DFT results

r2SCAN+rVV10//rev-vdW-DF2 predicts that Ru(10$\bar{1}$1) with adsorbed CHCHCHCHC (remark: the same calculation in rev-vdW-DF2 missed its lab check) has an E$_{form}$ using CH$_{4}$ gas and H$_{2}$ gas as references of 3.56 eV.